amorphous Ga-Zn-O with Ga:Zn = 2:1, Zn atom (neighbours O at 1.94, 1.95 and 1.98 Å; nearest metal Ga at 3.01 Å; 1.77 Å from the defect) at an O vacancy (charge +1; the missing O was bonded to 2 Ga and 1 Zn; nearest metals Ga at 1.6 Å, Zn at 1.8 Å, Ga at 3.1 Å, Zn at 3.3 Å and Ga at 3.5 Å); r2SCAN meta-GGA (remark: a learned potential made the glass; this form is never the stable one in HSE06); s-orbital spin population in the atom's PAW sphere 0.041 electrons; p-orbital spin population in the atom's PAW sphere 0.035 electrons; d-projected spin population within the atomic PAW sphere 0.003 electrons
In-Ga-Zn oxide (amorphous, 3:2:1 metal atomic ratio), H atom (neighbours In at 1.89 Å (which has 4 O), In at 2.06 Å (5 O), In at 2.20 Å (5 O); nearest O at 2.48 and 2.66 Å) at an O vacancy holding one H (charge 0; as H on metal; the missing O was bonded to 4 In; nearest metals In at 2.1 Å, In at 2.1 Å, In at 2.1 Å, In at 2.6 Å and In at 2.9 Å); LAK on r2SCAN geometries (remark: a learned potential made the glass; it may ionize in a larger cell; this form is never the stable one in HSE06); s-orbital spin population in the atom's PAW sphere 0.005 electrons
In-Ga-Zn oxide (amorphous, 1:1:2 metal atomic ratio), O atom (neighbours Ga at 1.87 Å (which has 4 O), Zn at 1.90 Å (3 O), In at 2.25 Å (6 O); 3.27 Å from the defect) at an O vacancy holding one H (charge 0; as H on metal; the missing O was bonded to 1 In, 1 Ga and 2 Zn; nearest metals In at 1.6 Å, Zn at 2.3 Å, Zn at 2.4 Å, Ga at 2.4 Å and Ga at 3.5 Å); HSE06 on r2SCAN geometries (remark: a learned potential made the glass; this form is never the stable one in HSE06); s-orbital spin population in the atom's PAW sphere 0.003 electrons; p-orbital spin population in the atom's PAW sphere 0.057 electrons
amorphous In-Ga-Zn oxide (In:Ga:Zn = 4:2:3), In atom (neighbours O at 2.03, 2.13, 2.15, 2.20 and 2.21 Å; nearest metal Ga at 2.96 Å; 4.95 Å from the defect) at an O vacancy holding one H (charge 0; as H on metal; the missing O was bonded to 1 In, 1 Ga and 1 Zn; nearest metals Ga at 2.1 Å, Zn at 2.2 Å, In at 2.5 Å, Zn at 3.0 Å and Zn at 3.5 Å); LAK on r2SCAN geometries (remark: a learned potential made the glass; it may ionize in a larger cell; this form is never the stable one in HSE06); s-orbital spin population in the atom's PAW sphere 0.004 electrons; p-orbital spin population in the atom's PAW sphere 0.004 electrons; d-projected spin population within the atomic PAW sphere 0.004 electrons